Simulation summary

amorphous Si3N4 with 4.3 NH2 and 4.3 NH per nm², etch step (*N)2(*NH)Si(OH) + H2O(g) → (*N)(*NH)Si(OH)2 + *NH (H2O breaking the Si-N back bond (to *N)), at the Si that starts bonded to O at 1.64, N at 1.71, N at 1.79 and N at 1.86 Å, whose 1.86 Å bond breaks, 1.16 nm² cell by RPBE//r2SCAN+rVV10 (remark: r2SCAN+rVV10 missed its lab check on barriers; a higher saddle may lie on the way; its edge-sharing tetrahedra may be unusually reactive; one patch of a glass that a learned potential made; one site of one small amorphous model; the surface is metastable, as it has a lower form) → energy barrier from the adsorbed reactants to the transition state 1.77 eV, E(TS) − E(separated reactants) 1.41 eV, ΔE‡_rev 2.72 eV
erbium-doped ZrO2, antipolar orthorhombic phase (Pbca), 6.25% of cation sites doped, 1.56% of oxygen sites vacant as compensation, clamped to the polar phase's (111) plane at -2% biaxial strain, in its own lowest orientation, one quasi-random Zr30Er2O63 cell by r2SCAN+rVV10 → volume per cation site 33.27 Å³, half the trace of the in-plane stress tensor (tensile positive) -7.6 GPa
thermal ALD of CoSi2 on Co/Si-terminated CoSi2(110) from Co(CO)3(NO), then SiH2I2, doses: 10 Pa for 2 s then 100 Pa for 10 s, with 5 s purges by a mean-field microkinetic model on RPBE//rev-vdW-DF2 (worse than guessing on published processes) (remark: this model missed its lab check; the model has no sink for the precursor's carbon, so any that stays limits growth; some by-products' volatility is assumed; saturation is unsure, as dense layers rebuild the surface; no growth of CoSi2, with solid SiO2 favoured; that may be false, as this functional puts deposition too far uphill; not yet steady) → net Co growth per cycle at 400 °C 0.12 atoms/nm², net Si growth per cycle at 400 °C 0.23 atoms/nm²
zinc-blende BP [F-43m, No. 216], Al interstitial (Al_i), charge +2, 1 unpaired electron, no free-carrier scattering, 1e20 defects/cm³ by HSE06 (partly with r2SCAN force constants) + T-matrix and Boltzmann transport (remark: the same calculation in r2SCAN missed its lab check on dopants that give free carriers; leaves out scattering by the defect's spin or reorientation; from a small supercell, whose images affect the defect strongly; the force constants are rough) → average phonon-defect scattering rate at 1.5 THz due to force-constant changes only 0.026 ns⁻¹, average phonon-defect scattering rate at 2 THz due to force-constant changes only 0.087 ns⁻¹, average phonon-defect scattering rate at 3 THz due to force-constant changes only 0.51 ns⁻¹, average phonon-defect scattering rate at 4 THz due to force-constant changes only 2.0 ns⁻¹, average phonon-defect scattering rate at 6 THz due to force-constant changes only 18 ns⁻¹, average phonon-defect scattering rate at 8 THz due to force-constant changes only 76 ns⁻¹
C-type Y2O3, defect pair of a vacancy on the O sublattice and a H interstitial (V_O–H_i), charge +1, C1 symmetry, local vibrational mode: the 2nd highest of 3 by RPBE at r2SCAN's lattice (remark: the H fills the vacancy) → harmonic frequency 858 cm-1
amorphous SnO2, reaction Sn-O + H2O → Sn-OH + H-O of one molecule with one Sn-O bond, mean over 3 typical bonds by rev-vdW-DF2 on r2SCAN+rVV10 geometries (remark: the same calculation in r2SCAN+rVV10 missed its lab check on reaction energies; a learned potential made the glass; the search is unsure in glasses with a metal; many such bonds gave no path; at some sites the attacked bond doesn't fully break; at some sites it includes a lasting rearrangement of the glass) → net reaction energy E_rxn (reference: molecule in vacuum and empty glass matrix, negative values favorable) 1.05 eV
hexagonal La2O3 [P-3m1, No. 164], defect pair of Si on the La site and Y on the La site (SiLa–YLa), charge 0, spin 1/2, about Cs symmetry, nucleus: Si with 4 O at 1.64 to 1.68 Å, 1 Y at 3.19 Å and 2 La at 3.24 Å, part of the defect, 3.19 Å from the atom with the most spin by DD-PBE0 on HSE06 geometries (remark: this charge is never the stable one; the isotropic part lacks core polarization) → Si-29 contact hyperfine constant -16.9 MHz, axial spin-dipolar term b of the ²⁹Si A-tensor (A∥ = a_iso + 2b) -0.37 MHz
2H-WSe2 [P63/mmc, No. 194], Re on the W site (ReW), net spin 0 μB at charge +1 and 1 μB at charge 0 by HSE06 (remark: such values missed their lab check) → emission linewidth at 0 K for hole capture by the 0 charge state 0.16 eV